Computed values

Bi1 I1 Sr2 (P4/mmm, No. 123), with the lattice vectors of Ca2BiI by r²SCAN -> density of states N(E) averaged over approximately EF ± 0.2 eV 0.095 states/eV per atom, GH 22.14 GPa, E_VRH 57.78 GPa, c11 69.75 GPa, c12 52.63 GPa, c13 11.24 GPa
Co4 Fe3 Ni1 (P-4m2, No. 115), at 3 GPa by r²SCAN -> density of states N(E) averaged over approximately EF ± 0.2 eV 0.579 states/eV per atom, spin polarization near EF -48.46 %, largest local spin magnetic moment μ_spin 2.978 Bohr magnetons, μ_orb of the most magnetic element 0.051 Bohr magnetons
Mo1 Nb1 (Pm-3m, No. 221), -1% strain applied along the [110] axis by GGA-PBEsol -> density of states N(E) averaged over approximately EF ± 0.2 eV 0.566 states/eV per atom, avg. Fermi velocity vF 8.618 10⁵ m/s, E_strained − E_unstrained 1.202 meV/atom, uniaxial stress (tension positive) -2.272 GPa
Ga1 Ge1 Rh2 Y1 (P4/nmm, No. 129) by SCAN -> density of states N(E) averaged over approximately EF ± 0.2 eV 0.573 states/eV per atom
ordered MnS0.5Se0.5 (I41/amd, No. 141) by GGA-PBEsol (remark: not the ground state) -> density of states N(E) averaged over approximately EF ± 0.2 eV 0.568 states/eV per atom, spin polarization near EF -18.02 %, largest local spin magnetic moment μ_spin 3.913 Bohr magnetons
Cd1 Ni2 Sc1 (Fm-3m, No. 225), with the lattice vectors of ScPd2Cd by GGA-PBEsol -> density of states N(E) averaged over approximately EF ± 0.2 eV 0.779 states/eV per atom, avg. Fermi velocity vF 4.524 10⁵ m/s, GH 23.75 GPa, E_VRH 63.32 GPa, c11 78.78 GPa, c12 55.50 GPa
Cu1 F6 Rb2 Tl1 (Fm-3m, No. 225) by r²SCAN -> density of states N(E) averaged over approximately EF ± 0.2 eV 0.341 states/eV per atom, spin polarization near EF -64.00 %, largest local spin magnetic moment μ_spin 0.547 Bohr magnetons
Cu5 In1 Sn2 (Pmm2, No. 25) by HSE -> density of states N(E) averaged over approximately EF ± 0.2 eV 0.224 states/eV per atom
Ge1 Ni3 Pd2 Si3 (Amm2, No. 38) by GGA-PBEsol (remark: doubtful) -> density of states N(E) averaged over approximately EF ± 0.2 eV 0.330 states/eV per atom
F6 Fe1 Pt1 (R-3, No. 148) by SCAN -> density of states N(E) averaged over approximately EF ± 0.2 eV 0.284 states/eV per atom, spin polarization near EF -100 %, largest local spin magnetic moment μ_spin 4.005 Bohr magnetons
Se2 Ti1 (P63mc, No. 186), +1.6% equibiaxial strain in (0001), other strain components zero by r2SCAN+rVV10 -> density of states N(E) averaged over approximately EF ± 0.2 eV 0.248 states/eV per atom
Co1 Mn1 Zn2 (I4/mmm, No. 139), at 6 GPa by r²SCAN -> density of states N(E) averaged over approximately EF ± 0.2 eV 0.267 states/eV per atom, avg. Fermi velocity vF 7.180 10⁵ m/s, spin polarization near EF -9.87 %, largest local spin magnetic moment μ_spin 3.605 Bohr magnetons, μ_orb of the most magnetic element 0.007 Bohr magnetons